DFT results

[r2SCAN meta-GGA] Pb4Zr3TiO12 (space group Cm): elastic constant C44 = 60.3 GPa, elastic constant C55 = 68.6 GPa, elastic constant C66 = 36.3 GPa, elastic constant C15 = 8.0 GPa, elastic constant C25 = 10.6 GPa, elastic constant C35 = 21.2 GPa
[r2SCAN meta-GGA] NaSr4Sb3O12 (space group P2_1/c): elastic constant C44 = 71.4 GPa, elastic constant C55 = 56.6 GPa, elastic constant C66 = 69.5 GPa, elastic constant C15 = -4.0 GPa, elastic constant C25 = -9.1 GPa, elastic constant C35 = -1.9 GPa
[r2SCAN meta-GGA] OsSb2 (osmium diantimonide) (space group Pnnm): elastic constant C11 = 275 GPa, elastic constant C12 = 96.5 GPa, elastic constant C13 = 88.9 GPa, elastic constant C22 = 336 GPa, elastic constant C23 = 40.6 GPa, elastic constant C33 = 217 GPa
[r2SCAN+rVV10] C13H21ClO4 (space group P-1): elastic constant C45 = -0.9 GPa, elastic constant C46 = 2.2 GPa, elastic constant C56 = 1.3 GPa
[r2SCAN meta-GGA] TiNi9Ga2 (space group P4/mmm): elastic constant C11 = 290 GPa, elastic constant C12 = 164 GPa, elastic constant C13 = 169 GPa, elastic constant C33 = 282 GPa, elastic constant C44 = 134 GPa, elastic constant C66 = 130 GPa
[r2SCAN meta-GGA] SrScPt2Ga2 (space group P-3m1): elastic constant C11 = 170 GPa, elastic constant C12 = 95.2 GPa, elastic constant C13 = 51.0 GPa, elastic constant C33 = 101 GPa, elastic constant C44 = 22.1 GPa, elastic constant C14 = 0.6 GPa
[r2SCAN meta-GGA] Y5Pt2Bi (space group I4/mcm): elastic constant C11 = 95.3 GPa, elastic constant C12 = 54.1 GPa, elastic constant C13 = 60.6 GPa, elastic constant C33 = 75.7 GPa, elastic constant C44 = 37.4 GPa, elastic constant C66 = 28.3 GPa
[r2SCAN meta-GGA] ZnSbF7 (space group Imma): elastic constant C11 = 81.8 GPa, elastic constant C12 = 24.9 GPa, elastic constant C13 = 10.0 GPa, elastic constant C22 = 58.9 GPa, elastic constant C23 = 13.5 GPa, elastic constant C33 = 8.4 GPa
[r2SCAN meta-GGA] Mg4Zn3Ga4 (space group P2/m): elastic constant C44 = 10.7 GPa, elastic constant C55 = 25.0 GPa, elastic constant C66 = 19.4 GPa, elastic constant C15 = -0.9 GPa, elastic constant C25 = -0.1 GPa, elastic constant C35 = 0.2 GPa
[r2SCAN meta-GGA] Hf2GeAs (space group R-3m): elastic constant C11 = 222 GPa, elastic constant C12 = 67.5 GPa, elastic constant C13 = 95.4 GPa, elastic constant C33 = 192 GPa, elastic constant C44 = 106 GPa, elastic constant C14 = 39.4 GPa
[r2SCAN+rVV10] C4H6CuN8 (space group P2_1/c): elastic constant C44 = 7.8 GPa, elastic constant C55 = 8.1 GPa, elastic constant C66 = 2.8 GPa, elastic constant C15 = 1.1 GPa, elastic constant C25 = 1.6 GPa, elastic constant C35 = 1.8 GPa
[r2SCAN meta-GGA] Ba3AgAu2 (space group Cmmm): elastic constant C44 = 12.7 GPa, elastic constant C55 = 12.6 GPa, elastic constant C66 = 14.7 GPa